{"formula": "[WO2(C2H3O2)2(OH)(H2O)]⁻(aq)", "case": "distorted octahedral, singlet, ligand bound by 2 carboxyl O; ligand, in any protonation state: acetate", "xc": "B3LYP-D4/C-PCM with no outer waters", "shortest bond length from W to the ligand's carboxyl O [Å]": 2.045, "longest bond length from W to the ligand's carboxyl O [Å]": 2.191, "bond length from W to oxo [Å]": 1.741, "bond length from W to hydroxide [Å]": 1.910, "bond length from W to water [Å]": 2.384}